Computed values

thermal ALD of IrSi on Si-terminated IrSi(011) (axes b < a < c) from IrCp(CO)2, then SiHCl3, then H2 (doses: 10 Pa for 2 s then 100 Pa for 10 s then 100 Pa for 10 s, with 5 s purges) was studied in a mean-field microkinetic model on rev-vdW-DF2 (worse than guessing on published processes) (remark: this model missed its lab check; growth from the precursor alone may be false; the precursor already loosens a ligand as it lands; the model has no sink for the precursor's carbon, so any that stays limits growth; some by-products' volatility is assumed; self-limited growth, off the film's composition, with solid C favoured), where its net GPC (Ir, 300 °C) equals 3.4 atoms/nm² and its net GPC (Si, 300 °C) equals 1.6 atoms/nm².
Within a mean-field microkinetic model on optB88-vdW//rev-vdW-DF2 (worse than guessing on published processes), thermal ALD of Ir on Ir(111) from Ir(C2H4)2(acac), then O2, then CH3OH (doses: 10 Pa for 2 s then 100 Pa for 10 s then 100 Pa for 10 s, with 5 s purges, acac: acetylacetonate) (remark: this model missed its lab check; depends on steps whose barriers are unknown; the model has no sink for the precursor's carbon, so any that stays limits growth; self-limited growth, with solid C favoured) is found to have a net GPC (Ir, 200 °C) of 1.3 atoms/nm².